Computed values

1. FeNi2TeO6 (R3), -1% biaxial strain in the (0001) plane: GGA-PBE (remark: not the ground state) mean in-plane normal stress in the tension-positive convention -2.990 GPa